DFT results

Se-doped InAs (F-43m, 6.6×10²⁰ cm⁻³, 3.7% of As sites substituted) (periodically arranged neutral impurities, cell dimensions from r2SCAN+rVV10 for the undoped crystal, no spin-orbit interaction) was studied in LAK on r²SCAN geometries (remark: not checked against measurements), where its band velocity relative to the undoped band's (corrected for the array's band folding, at the Fermi surface) equals 0.98, its spectral weight kept by the unfolded band (at the Fermi surface) equals 93 %, its share of the band on Se (at the Fermi surface) equals 2.5 % and its share of the band on the replaced atom before doping (at the Fermi surface) equals 1.4 %.
C2/m β-Ga2O3 with 2.5% Mo substitution on the Ga sublattice (9.5×10²⁰ dopants/cm³) (neutral dopants periodically arranged on sites with 6-fold oxygen coordination, undoped lattice constants from r2SCAN, SOC omitted) was studied in r2SCAN meta-GGA (remark: not checked against measurements), where its band velocity relative to the undoped band's (corrected for the array's band folding, conduction band, at the level that one electron per dopant would reach) equals 0.99, its spectral weight kept by the unfolded band (conduction band, at the level that one electron per dopant would reach) equals 98 %, its share of the band on Mo (conduction band, at the level that one electron per dopant would reach) equals 0.6 % and its share of the band on the replaced atom before doping (conduction band, at the level that one electron per dopant would reach) equals 1.3 %.
heavily hafnium-doped ZnO (P63mc, 2.78% of the zinc replaced, 1.2×10²¹ dopant atoms/cm³) (neutral dopants in a periodic supercell, undoped r2SCAN lattice parameters, without SOC) was studied in TASK on r²SCAN geometries (remark: not checked against measurements), where its band velocity relative to the undoped band's (corrected for the array's band folding, at the Fermi surface) equals 0.99, its spectral weight kept by the unfolded band (at the Fermi surface) equals 97 %, its share of the band on Hf (at the Fermi surface) equals 1.2 % and its share of the band on the replaced atom before doping (at the Fermi surface) equals 1.2 %.
3C-SiC (space group F-43m) with 1.56% of the Si atoms replaced by Sn (7.6×10²⁰ cm⁻³) (neutral dopants in a periodic supercell, undoped r2SCAN lattice parameters, without SOC) was studied in TASK on r²SCAN geometries (remark: not checked against measurements), where its band velocity relative to the undoped band's (corrected for the array's band folding, conduction band, at the level that one electron per dopant would reach) equals 0.99, its spectral weight kept by the unfolded band (conduction band, at the level that one electron per dopant would reach) equals 99 %, its share of the band on Sn (conduction band, at the level that one electron per dopant would reach) equals 1.9 % and its share of the band on the replaced atom before doping (conduction band, at the level that one electron per dopant would reach) equals 1.1 %.
Within LAK on r²SCAN geometries, P6_3mc ZnO with a substitutional In_Zn concentration of 8.8×10²⁰ cm⁻³ (2.08% of Zn sites) (neutral dopants in a periodic supercell, undoped r2SCAN lattice parameters, without SOC) (remark: not checked against measurements) is found to have a band velocity relative to the undoped band's (corrected for the array's band folding, at the Fermi surface) of 0.98, a spectral weight kept by the unfolded band (at the Fermi surface) of 93 %, a share of the band on In (at the Fermi surface) of 7.0 % and a share of the band on the replaced atom before doping (at the Fermi surface) of 0.9 %.
Within TASK on r²SCAN geometries, Sb-doped SiGe (F-43m, 3.7×10²⁰ cm⁻³, 1.56% of Ge sites substituted) (long-range-ordered alloy, regularly spaced neutral dopants, constrained to the pristine r2SCAN cell, no SO coupling) (remark: not checked against measurements) is found to have a band velocity relative to the undoped band's (corrected for the array's band folding, at the Fermi surface) of 1, a spectral weight kept by the unfolded band (at the Fermi surface) of 95 %, a share of the band on Sb (at the Fermi surface) of 3.4 % and a share of the band on the replaced atom before doping (at the Fermi surface) of 0.8 %.
heavily iodine-doped ZnO (P63mc, 2.78% of the oxygen replaced, 1.2×10²¹ dopant atoms/cm³) (neutral dopants in a periodic supercell, undoped r2SCAN lattice parameters, without SOC) was studied in HSE06 on r²SCAN geometries (remark: not checked against measurements), where its band velocity relative to the undoped band's (corrected for the array's band folding, at the Fermi surface) equals 1.03, its spectral weight kept by the unfolded band (at the Fermi surface) equals 93 %, its share of the band on I (at the Fermi surface) equals 1.7 % and its share of the band on the replaced atom before doping (at the Fermi surface) equals 1.5 %.
Within r2SCAN meta-GGA, SiGe (F-43m) with Sb on 3.7% of the Ge sites (8.7×10²⁰ cm⁻³) (ordered alloy, periodic array of neutral dopants, at the undoped r2SCAN lattice, no spin-orbit coupling) (remark: not checked against measurements) is found to have a band velocity relative to the undoped band's (corrected for the array's band folding, at the Fermi surface) of 1, a spectral weight kept by the unfolded band (at the Fermi surface) of 99 %, a share of the band on Sb (at the Fermi surface) of 4.9 % and a share of the band on the replaced atom before doping (at the Fermi surface) of 2.0 %.
Within HSE06 on r²SCAN geometries, SnO2 (P42/mnm) with Br on 2.08% of the O sites (1.1×10²¹ cm⁻³) (periodic array of neutral dopants, at the undoped r2SCAN lattice, site symmetry m, no spin-orbit coupling) (remark: not checked against measurements; another form is close in energy, and other methods may prefer it) is found to have a band velocity relative to the undoped band's (corrected for the array's band folding, at the Fermi surface) of 1.02, a spectral weight kept by the unfolded band (at the Fermi surface) of 95 %, a share of the band on Br (at the Fermi surface) of 1.7 % and a share of the band on the replaced atom before doping (at the Fermi surface) of 0.9 %.
Si (Fd-3m) doped with 1.56 at.% substitutional Tl (7.7×10²⁰ cm⁻³) (neutral dopants in a periodic supercell, undoped r2SCAN lattice parameters, without SOC) was studied in r2SCAN meta-GGA (remark: not checked against measurements; the mass is rough, as the band is strongly mixed), where its band velocity relative to the undoped band's (corrected for the array's band folding, at the Fermi surface) equals 0.96.
heavily As-doped Si3Ge (P-4m2) with 3.12% substitution on the Ge sublattice (3.8×10²⁰ cm⁻³) (long-range-ordered alloy, regularly spaced neutral dopants, constrained to the pristine r2SCAN cell, no SO coupling) was studied in TASK on r²SCAN geometries (remark: not checked against measurements), where its band velocity relative to the undoped band's (corrected for the array's band folding, at the Fermi surface) equals 1.01, its spectral weight kept by the unfolded band (at the Fermi surface) equals 90 %, its share of the band on As (at the Fermi surface) equals 5.0 % and its share of the band on the replaced atom before doping (at the Fermi surface) equals 1.3 %.
Within TASK on r²SCAN geometries, SiGe (F-43m) with B on 6.25% of the Ge sites (1.5×10²¹ cm⁻³) (ordered alloy, periodic array of neutral dopants, at the undoped r2SCAN lattice, no spin-orbit coupling) (remark: not checked against measurements) is found to have a band velocity relative to the undoped band's (corrected for the array's band folding, at the Fermi surface) of 0.99, a spectral weight kept by the unfolded band (at the Fermi surface) of 98 %, a share of the band on B (at the Fermi surface) of 2.7 % and a share of the band on the replaced atom before doping (at the Fermi surface) of 3.8 %.
Within LAK on r²SCAN geometries, crystalline InGaZnO4 (R3m) at a substitutional W doping level of 1.4×10²¹/cm³ (Zn-site fraction 11.1%) (Ga and Zn ordered into separate layers, periodic C1h impurity centers in the neutral charge state, lattice vectors from r2SCAN before doping, SOC off) (remark: not checked against measurements) is found to have a band velocity relative to the undoped band's (corrected for the array's band folding, at the Fermi surface) of 1, a spectral weight kept by the unfolded band (at the Fermi surface) of 96 %, a share of the band on W (at the Fermi surface) of 1.7 % and a share of the band on the replaced atom before doping (at the Fermi surface) of 1.2 %.
Within LAK on r²SCAN geometries, SiGe (F-43m) with Ga on 3.12% of the Ge sites (7.3×10²⁰ cm⁻³) (ordered alloy, periodic array of neutral dopants, at the undoped r2SCAN lattice, no spin-orbit coupling) (remark: not checked against measurements) is found to have a band velocity relative to the undoped band's (corrected for the array's band folding, at the Fermi surface) of 1, a spectral weight kept by the unfolded band (at the Fermi surface) of 93 %, a share of the band on Ga (at the Fermi surface) of 4.5 % and a share of the band on the replaced atom before doping (at the Fermi surface) of 1.8 %.
Within LAK on r²SCAN geometries, Mg-substituted InAs (F-43m, In-site dopant fraction 6.25%, dopant concentration 1.1×10²¹ cm⁻³) (periodically arranged neutral impurities, cell dimensions from r2SCAN+rVV10 for the undoped crystal, no spin-orbit interaction) (remark: not checked against measurements) is found to have a band velocity relative to the undoped band's (corrected for the array's band folding, at the Fermi surface) of 0.95, a spectral weight kept by the unfolded band (at the Fermi surface) of 97 %, a share of the band on Mg (at the Fermi surface) of 0.7 % and a share of the band on the replaced atom before doping (at the Fermi surface) of 1.7 %.
Within LAK on r²SCAN geometries, Si3Ge (P-4m2) with In on 1.04% of the Si sites (3.8×10²⁰ cm⁻³) (ordered alloy, periodic array of neutral dopants, site beside 2 Si and 2 Ge, at the undoped r2SCAN lattice, site symmetry mm2, no spin-orbit coupling) (remark: not checked against measurements; another form is close in energy, and other methods may prefer it; the mass is rough, as the band is strongly mixed) is found to have a band velocity relative to the undoped band's (corrected for the array's band folding, at the Fermi surface) of 0.88.
Within LAK on r²SCAN geometries, SnO2 (P42/mnm) with Bi on 4.17% of the Sn sites (1.1×10²¹ cm⁻³) (periodic array of neutral dopants, at the undoped r2SCAN lattice, no spin-orbit coupling) (remark: not checked against measurements; its carriers are neither clearly free nor bound) is found to have a band velocity relative to the undoped band's (corrected for the array's band folding, conduction band, at the level that one electron per dopant would reach) of 0.92, a spectral weight kept by the unfolded band (conduction band, at the level that one electron per dopant would reach) of 79 %, a share of the band on Bi (conduction band, at the level that one electron per dopant would reach) of 2.8 % and a share of the band on the replaced atom before doping (conduction band, at the level that one electron per dopant would reach) of 2.3 %.
Within r2SCAN meta-GGA, Bi-doped SiGe (F-43m, 3.7×10²⁰ cm⁻³, 1.56% of Si sites substituted) (long-range-ordered alloy, regularly spaced neutral dopants, constrained to the pristine r2SCAN cell, no SO coupling) (remark: not checked against measurements) is found to have a band velocity relative to the undoped band's (corrected for the array's band folding, at the Fermi surface) of 0.95, a spectral weight kept by the unfolded band (at the Fermi surface) of 76 %, a share of the band on Bi (at the Fermi surface) of 6.5 % and a share of the band on the replaced atom before doping (at the Fermi surface) of 0.7 %.
Within r2SCAN meta-GGA, crystalline InGaZnO4 (R3m) containing 7.7×10²⁰ cm⁻³ of substitutional H on 1.56% of the O positions (crystal with Ga and Zn in separate layers, periodic array of neutral dopants, site beside 1 Ga and 3 Zn, at the undoped r2SCAN lattice, no spin-orbit coupling) (remark: not checked against measurements) is found to have a band velocity relative to the undoped band's (corrected for the array's band folding, at the Fermi surface) of 0.91, a spectral weight kept by the unfolded band (at the Fermi surface) of 94 %, a share of the band on H (at the Fermi surface) of 0.3 % and a share of the band on the replaced atom before doping (at the Fermi surface) of 0.7 %.
Within LAK on r²SCAN geometries, heavily sulfur-doped ZnO (P63mc, 6.25% of the oxygen replaced, 2.6×10²¹ dopant atoms/cm³) (neutral dopants in a periodic supercell, undoped r2SCAN lattice parameters, without SOC) (remark: not checked against measurements) is found to have a band velocity relative to the undoped band's (corrected for the array's band folding, conduction band, at the level that one electron per dopant would reach) of 1.02, a spectral weight kept by the unfolded band (conduction band, at the level that one electron per dopant would reach) of 92 %, a share of the band on S (conduction band, at the level that one electron per dopant would reach) of 2.6 % and a share of the band on the replaced atom before doping (conduction band, at the level that one electron per dopant would reach) of 3.5 %.
Within r2SCAN meta-GGA, Al-doped SiGe (F-43m, 8.7×10²⁰ cm⁻³, 3.7% of Ge sites substituted) (long-range-ordered alloy, regularly spaced neutral dopants, constrained to the pristine r2SCAN cell, no SO coupling) (remark: not checked against measurements) is found to have a band velocity relative to the undoped band's (corrected for the array's band folding, at the Fermi surface) of 0.98, a spectral weight kept by the unfolded band (at the Fermi surface) of 92 %, a share of the band on Al (at the Fermi surface) of 3.4 % and a share of the band on the replaced atom before doping (at the Fermi surface) of 2.2 %.
crystalline InGaZnO4 (R3m) at a substitutional W doping level of 3.1×10²¹/cm³ (In-site fraction 25%) (crystal with separate Ga and Zn layers, neutral dopants in a periodic supercell, undoped r2SCAN lattice parameters, without SOC) was studied in TASK on r²SCAN geometries (remark: not checked against measurements; dopant states pin the Fermi level, so the carrier count is an estimate), where its band velocity relative to the undoped band's (corrected for the array's band folding, conduction band, at the level that one electron per dopant would reach) equals 0.97, its spectral weight kept by the unfolded band (conduction band, at the level that one electron per dopant would reach) equals 94 %, its share of the band on W (conduction band, at the level that one electron per dopant would reach) equals 2.5 % and its share of the band on the replaced atom before doping (conduction band, at the level that one electron per dopant would reach) equals 5.8 %.
3C-SiC:Ga (F-43m, [Ga] = 1.5×10²¹ cm⁻³, 3.12% of Si sites) (neutral dopants in a periodic supercell, undoped r2SCAN lattice parameters, without SOC) was studied in HSE06 on r²SCAN geometries (remark: not checked against measurements), where its band velocity relative to the undoped band's (corrected for the array's band folding, at the Fermi surface) equals 0.97, its spectral weight kept by the unfolded band (at the Fermi surface) equals 78 %, its share of the band on Ga (at the Fermi surface) equals 5.8 % and its share of the band on the replaced atom before doping (at the Fermi surface) equals 0.9 %.
Within r2SCAN meta-GGA, SnO2 (P42/mnm) doped on the Sn site at an atomic ratio Hf/(Hf + Sn) = 3.12% (8.6×10²⁰ cm⁻³) (neutral dopants in a periodic supercell, undoped r2SCAN lattice parameters, without SOC) (remark: not checked against measurements) is found to have a band velocity relative to the undoped band's (corrected for the array's band folding, conduction band, at the level that one electron per dopant would reach) of 0.98, a spectral weight kept by the unfolded band (conduction band, at the level that one electron per dopant would reach) of 97 %, a share of the band on Hf (conduction band, at the level that one electron per dopant would reach) of 0.4 % and a share of the band on the replaced atom before doping (conduction band, at the level that one electron per dopant would reach) of 1.7 %.
P6_3mc GaN with a substitutional Si_Ga concentration of 6.1×10²⁰ cm⁻³ (1.39% of Ga sites) (neutral dopants in a periodic supercell, undoped r2SCAN lattice parameters, without SOC) was studied in TASK on r²SCAN geometries (remark: not checked against measurements), where its band velocity relative to the undoped band's (corrected for the array's band folding, at the Fermi surface) equals 1, its spectral weight kept by the unfolded band (at the Fermi surface) equals 99 %, its share of the band on Si (at the Fermi surface) equals 0.3 % and its share of the band on the replaced atom before doping (at the Fermi surface) equals 0.5 %.
P6_3mc ZnO with a substitutional Ga_Zn concentration of 5.9×10²⁰ cm⁻³ (1.39% of Zn sites) (neutral dopants in a periodic supercell, undoped r2SCAN lattice parameters, without SOC) was studied in TASK on r²SCAN geometries (remark: not checked against measurements), where its band velocity relative to the undoped band's (corrected for the array's band folding, at the Fermi surface) equals 1, its spectral weight kept by the unfolded band (at the Fermi surface) equals 99 %, its share of the band on Ga (at the Fermi surface) equals 1.4 % and its share of the band on the replaced atom before doping (at the Fermi surface) equals 0.7 %.
heavily Ga-doped Si3Ge (P-4m2) with 2.08% substitution on the Si sublattice (7.5×10²⁰ cm⁻³) (ordered alloy, periodic array of neutral dopants, site beside 2 Si and 2 Ge, at the undoped r2SCAN lattice, site symmetry mm2, no spin-orbit coupling) was studied in TASK on r²SCAN geometries (remark: not checked against measurements; another form is close in energy, and other methods may prefer it), where its band velocity relative to the undoped band's (corrected for the array's band folding, at the Fermi surface) equals 0.99, its spectral weight kept by the unfolded band (at the Fermi surface) equals 92 %, its share of the band on Ga (at the Fermi surface) equals 4.8 % and its share of the band on the replaced atom before doping (at the Fermi surface) equals 1.4 %.
SiGe (F-43m) with P on 0.926% of the Si sites (2.2×10²⁰ cm⁻³) (ordered alloy, periodic array of neutral dopants, at the undoped r2SCAN lattice, no spin-orbit coupling) was studied in r2SCAN meta-GGA (remark: not checked against measurements), where its band velocity relative to the undoped band's (corrected for the array's band folding, at the Fermi surface) equals 0.97, its spectral weight kept by the unfolded band (at the Fermi surface) equals 89 %, its share of the band on P (at the Fermi surface) equals 3.3 % and its share of the band on the replaced atom before doping (at the Fermi surface) equals 0.4 %.
InGaZnO4 (R3m) with Hf on 25% of the In sites (3.1×10²¹ cm⁻³) (crystal with Ga and Zn in separate layers, periodic array of neutral dopants, at the undoped r2SCAN lattice, no spin-orbit coupling) was studied in LAK on r²SCAN geometries (remark: not checked against measurements), where its band velocity relative to the undoped band's (corrected for the array's band folding, at the Fermi surface) equals 0.93, its spectral weight kept by the unfolded band (at the Fermi surface) equals 91 %, its share of the band on Hf (at the Fermi surface) equals 4.0 % and its share of the band on the replaced atom before doping (at the Fermi surface) equals 5.9 %.
crystalline InGaZnO4 (R3m) at a substitutional La doping level of 3.1×10²¹/cm³ (In-site fraction 25%) (crystal with separate Ga and Zn layers, neutral dopants in a periodic supercell, undoped r2SCAN lattice parameters, without SOC) was studied in HSE06 on r²SCAN geometries (remark: not checked against measurements), where its band velocity relative to the undoped band's (corrected for the array's band folding, conduction band, at the level that one electron per dopant would reach) equals 1.03, its spectral weight kept by the unfolded band (conduction band, at the level that one electron per dopant would reach) equals 89 %, its share of the band on La (conduction band, at the level that one electron per dopant would reach) equals 0.8 % and its share of the band on the replaced atom before doping (conduction band, at the level that one electron per dopant would reach) equals 5.7 %.
Within r2SCAN meta-GGA, Sn-doped SiGe (F-43m, 7.3×10²⁰ cm⁻³, 3.12% of Ge sites substituted) (long-range-ordered alloy, regularly spaced neutral dopants, constrained to the pristine r2SCAN cell, no SO coupling) (remark: not checked against measurements) is found to have a band velocity relative to the undoped band's (corrected for the array's band folding, conduction band, at the level that one electron per dopant would reach) of 1, a spectral weight kept by the unfolded band (conduction band, at the level that one electron per dopant would reach) of 98 %, a share of the band on Sn (conduction band, at the level that one electron per dopant would reach) of 1.7 % and a share of the band on the replaced atom before doping (conduction band, at the level that one electron per dopant would reach) of 1.6 %.
Within LAK on r²SCAN geometries, Be-doped InP (F-43m, 3.1×10²⁰ cm⁻³, 1.56% of In sites substituted) (periodically arranged neutral impurities, cell dimensions from r2SCAN+rVV10 for the undoped crystal, no spin-orbit interaction) (remark: not checked against measurements) is found to have a band velocity relative to the undoped band's (corrected for the array's band folding, at the Fermi surface) of 0.98, a spectral weight kept by the unfolded band (at the Fermi surface) of 98 %, a share of the band on Be (at the Fermi surface) of 0.3 % and a share of the band on the replaced atom before doping (at the Fermi surface) of 0.4 %.